Simulation summary

Compound & Space group & System & Method & Directionally averaged lattice thermal conductivity κ$_L$ at room temperature [W/mK] & Isotropic average of the lattice thermal conductivity tensor at room temperature in the absence of isotopic disorder [W/mK] \\
\hline
Ge$_2$SiN$_4$ & #74 & (001)-plane biaxial strain: -0.75% & PET-OMAD-S (machine-learned potential) & 60.76 & 66.16 \\
CdMg$_3$O$_4$ & #65 & at 10 gigapascals & PET-OMat-S (machine-learned potential) & 11.11 & 11.52 \\